Calculated properties

Pb₃Sn₃Se₂Te₄ in P1̄, neutral Sn self-interstitial (Snᵢ), 36-atom host supercell by PBE0 → calculated widest gap near the Fermi level 0.863 eV, calculated gap between filled and empty levels 0.863 eV
AgBSe2 in P1, Br substituting for Se (site 2 of 4), 1 in 16 by PBEsol+D3(BJ) → calculated widest gap near the Fermi level 0.344 eV, calculated gap between filled and empty levels 0.000 eV
LiSbF₆ in R3̄ by HSEsol → calculated widest gap near the Fermi level 7.679 eV, calculated gap between filled and empty levels 7.679 eV
LaNi₂O₄ in C2/c, substitutional Ba impurity at the La site (Ba(La)), 1 of 4 replaced by HSE06 → calculated widest gap near the Fermi level 0.883 eV, calculated gap between filled and empty levels 0.883 eV, net spin moment of the cell 5 μB, largest spin moment on one atom 0.860 μB
MnIn₂HfO₆ in R3 by HSE06 → calculated widest gap near the Fermi level 2.295 eV, calculated gap between filled and empty levels 2.295 eV, largest spin moment on one atom 4.585 μB
TiSn₄S₂Se₈ in P3m1, neutral vacancy on the S sublattice (V(S)) (site 1 of 2), 45-atom host supercell by r2SCAN0 → calculated widest gap near the Fermi level 1.640 eV, calculated gap between filled and empty levels 1.640 eV
ordered Hf₀.₅Ti₀.₅GeO₄ in P2, substitutional Si impurity at the Ge site (Si(Ge)) (site 1 of 2), 1 of 8 replaced by HSE06 → calculated widest gap near the Fermi level 4.354 eV, calculated gap between filled and empty levels 4.354 eV
ordered Cd₀.₅Zn₀.₅Se₀.₇₅Te₀.₂₅ in R3m by r2SCAN → calculated widest gap near the Fermi level 0.898 eV, calculated gap between filled and empty levels 0.898 eV